1. SnPb5S3Te2Se (Cm): mBJ computed bandgap 1.0 eV
2. Hf2ZrS4Se2 (Cm), isolated sheet, 1 layer: LDA (remark: doubtful) electron effective mass m* 0.38 mₑ
3. Ru2CoAl3 (P-3m1): PBEsol computed bandgap 0.0 eV
4. Ti8SiC3 (R-3m), Ta_Ti defect (3-fold site), 1 in 16: r2SCAN average DOS within approximately ±0.4 eV of the Fermi level 0.666 states/eV per atom
5. Sc6Au5Ga (Cmmm): MACE-MPA-0 (machine-learned potential) (remark: without LO-TO splitting) highest Γ-point phonon frequency 203 cm-1
6. La2Rh4NiAs3 (C222), Ge substituting for As (4-fold site), 1 in 9: r2SCAN average DOS within approximately ±0.4 eV of the Fermi level 0.701 states/eV per atom, spin polarisation of the electronic states near the Fermi level -16.48 %, maximum spin magnetic moment on a single atom 0.690 Bohr magnetons
7. hexagonal WC (P-6m2), Mg substituting for W, 2.78% Mg: r²SCAN+SOC average DOS within approximately ±0.4 eV of the Fermi level 0.200 states/eV per atom
8. Y3Ag8(110) (C2/m), 7.6 Å film: HSE06 (remark: doubtful: it includes the strain energy of another functional's geometry) surface energy σ 0.9 J/m^2